Simulation summary

Q: What does r2SCAN+rVV10 give for Li2VF6 (R-3, #148)?
A: The mass per unit volume is 3.22 g cm⁻³, the formation energy with respect to competing phases is 52 meV atom⁻¹ and the cohesive energy of the solid is 4.68 eV per atom.

Task: estimate the r²SCAN result for CsSc4N2Te3 (P4/mmm, #123).
Answer: mass per unit volume 4.87 g cm⁻³, formation energy with respect to competing phases 263 meV atom⁻¹, cohesive energy of the solid 4.78 eV per atom and density of states at the Fermi level 0.31 per eV per atom